First-principles data

Formula & Symmetry & Functional & Result \\
\hline
C6H10O3 & P32 & r²SCAN+rVV10 & formation energy -0.42 eV/atom \\
Li6U2ZrN6 & #162 & r2SCAN & states at the Fermi level 0.38 per eV per atom \\